α-cristobalite SiO$_{2}$(101) surface with 4.9 F atoms per nm², C atom (bonded to H, N and C; one of 2 alike) of intact adsorbed pyridine, adsorbed at a surface density of 0.61 × 10¹⁴ per cm²
functional: HSE06 ΔSCF on r2SCAN+rVV10 geometries
remark: not checked against measurements
core-level C 1s binding-energy shift (relative to C bonded to H, N and C in gaseous pyridine): 1.09 eV

(0001) face of ruthenium with 25% of its hcp hollows filled by oxygen in a 2×2 superstructure, C atom (in C4H10Ga; bonded to 2 H, C and Ga; one of 2 alike) of reacted GaEt3 (split into C4H10Ga (on Ru) and C2H5 (on Ru)), adsorbed at a surface density of 0.99 × 10¹⁴ per cm²
functional: RPBE ΔSCF on r2SCAN+rVV10 geometries
remark: not checked against measurements; other products may be lower
core-level C 1s binding-energy shift (relative to C bonded to 2 H, C and Ga in gaseous GaEt3, after adding the adsorbate-free surface's work function): -1.09 eV

bare α-Al2O3(0001), C atom (bonded to 2 H, O and C; one of 4 alike) of intact adsorbed Si(OEt)4, coverage 0.73 per nm²
functional: HSE06 ΔSCF on r2SCAN+rVV10 geometries
remark: not checked against measurements
core-level C 1s binding-energy shift (relative to C bonded to 2 H, O and C in gaseous Si(OEt)4): 0.13 eV

Ir(111)-(2×2) with 0.25 ML of O in fcc sites, C atom (bonded to 3 H and Al; one of 2 alike) of intact adsorbed AlMe2(OiPr), adsorbed at a surface density of 0.98 × 10¹⁴ per cm²
functional: r2SCAN ΔSCF on r2SCAN+rVV10 geometries
remark: not checked against measurements; at best metastable, as a reacted form is lower
C 1s core-electron binding energy shift (ΔCEBE) from C bonded to 3 H and Al in an isolated AlMe2(OiPr) molecule, with the adsorbate-free slab's work function added: -1.58 eV
initial-state part of the C 1s shift (relative to C bonded to 3 H and Al in gaseous AlMe2(OiPr), after adding the adsorbate-free surface's work function): 0.12 eV
final-state (screening) part of the C 1s shift (relative to C bonded to 3 H and Al in gaseous AlMe2(OiPr), after adding the adsorbate-free surface's work function): -1.70 eV

bare Mo(110) slab, C atom (bonded to 3 H and N; one of 3 alike) of intact adsorbed NMe3, adsorbed at a surface density of 0.89 × 10¹⁴ per cm²
functional: RPBE ΔSCF on r2SCAN+rVV10 geometries
remark: not checked against measurements
core-level C 1s binding-energy shift (relative to C bonded to 3 H and N in gaseous NMe3, after adding the adsorbate-free surface's work function): -1.01 eV

hydroxylated monoclinic ZrO2(-111), with 4.5 bridging OH per nm², C atom (in C7H12HfNO; bonded to H, 2 C and Hf; one of 5 alike) of the adsorbed product of the step O-Hf(C5H5)(NMe2)2* + H2O → O-Hf(C5H5)(NMe2)(OH)* + HNMe2 (earlier: HfCp(NMe2)3 binds at O-H and loses NMe2 as HNMe2), coverage 0.75 per nm²
functional: PBEsol ΔSCF on r2SCAN+rVV10 geometries
remark: not checked against measurements; the product may have lower forms
BE(C 1s) − BE(C 1s of C bonded to H, 2 C and Hf in gaseous HfCp(NMe2)3): -0.36 eV

OH-terminated amorphous HfO$_{2}$ (6.7 OH nm⁻²), C atom (bonded to H and 2 C; one of 5 alike) of intact adsorbed benzaldehyde, adsorbed at a surface density of 0.84 × 10¹⁴ per cm²
functional: PBEsol ΔSCF on r2SCAN+rVV10 geometries
remark: not checked against measurements; one small patch, and a learned potential made the glass; less sure, as electrons probably drifted into a level that the hole pulls down
core-level C 1s binding-energy shift (relative to C bonded to H and 2 C in gaseous benzaldehyde, 1.38 and 1.40 Å from its heavy neighbours): -0.74 eV